Calculated properties

According to PBEsol on rescaled r2SCAN geometries, an isolated 0.68 nm thick (112) slab of tetragonal NbAs (No. 109) (6 atomic layers thick, inequivalent surfaces, Nb-terminated top covered by an ordered oxygen overlayer at 3.2 atoms nm⁻²) (remark: this method missed its lab check on elements' work functions) has a mean work function φ (upper and lower surfaces) of 4.60 eV.